Simulation summary

At the DFT (PBEsol) level, CaB₂HfO₆ (R3̄c) shows a Debye temperature from elastic wave velocities of 458.6 K.
According to DFT (PBEsol), Rb2SO2F4 (I4/mmm) has a Debye temperature from elastic wave velocities of 208.6 K.
At the DFT (LDA) level, TlKS (P2₁/m) shows a Debye temperature from elastic wave velocities of 156.4 K.
According to DFT (r2SCAN), Ti2C (R-3m) has a Debye temperature from elastic wave velocities of 543.6 K.
At the DFT (PBEsol) level, CuScY (I4mm) shows a Debye temperature from elastic wave velocities of 296.7 K.
At the DFT (PBEsol) level, ZnSiN₂ (P3m1) shows a Debye temperature from elastic wave velocities of 672.7 K.
According to hybrid DFT (HSE06), BeRbAs (P6̄m2) has a Debye temperature from elastic wave velocities of 318.5 K.
At the DFT (PBEsol) level, Sc2SbSe (P4/mmm) shows a Debye temperature from elastic wave velocities of 340.5 K.
At the MACE-MPA-0 (machine-learned potential) level, InGa2BAs4 (Pmm2) shows a Debye temperature from elastic wave velocities of 282.4 K.
At the DFT (PBEsol) level, GaCd₂AgSe₄ (I4̄2m) shows a Debye temperature from elastic wave velocities of 194.4 K.
According to hybrid DFT (HSE06), TiZr₂Mg (P4/mmm) has a Debye temperature from elastic wave velocities of 373.1 K.
At the PET-OMat-S (machine-learned potential) level, In5NAs4 (Imm2) shows a Debye temperature from elastic wave velocities of 242.0 K.
According to DFT (PBEsol), CsRbLi4F6 (Cmmm) has a Debye temperature from elastic wave velocities of 325.4 K.
At the PET-OMAD-S (machine-learned potential) level, SnCuLiMgSe₄ (I4̄) shows a Debye temperature from elastic wave velocities of 218.7 K.
At the DFT (PBEsol) level, Rb2Sb2STe3 (P1) shows a Debye temperature from elastic wave velocities of 108.0 K.
At the PET-MAD-S 1.6 (machine-learned potential) level, Zn₂AgCuRb₂Se₄ (C2/m) shows a Debye temperature from elastic wave velocities of 141.7 K.